Compound & Space group & Functional & Remark & Modulus of rigidity (Hill average) [GPa] & Hill-averaged Young's modulus [GPa] & Stiffness matrix element C11 [GPa] & Stiffness matrix element C12 [GPa] & Stiffness matrix element C13 [GPa] & Stiffness matrix element C33 [GPa] \\
\hline
Ga3As2Sb & P3m1 & PBE & doubtful & 30.32 & 76.54 & 94.57 & 40.28 & 24.61 & 114.7 \\